Calculated properties

Crystal & Space group & Functional & Remark & Energy of mixing from Li2TiN2 and Li2SnN2 in the P-3m1 structure [meV/atom] \\
\hline
Li$_4$TiSnN$_4$ & C2/m & DFT-r2SCAN & doubtful: the cell and its end members may not have kept one structure & 58.17 \\